Simulation summary

Task: estimate the LDA (VWN) result for the (10-11) surface plane of Cu3Ge (space group P63/mmc) (12.2 Å thick film) (remark: doubtful: it includes the strain energy of another functional's geometry).
Answer: surface formation energy 1.55 J m-2

Q: What does DFT-r2SCAN give for BaRu2BP (space group I4mm)?
A: The ΔEf is -0.74 eV/atom.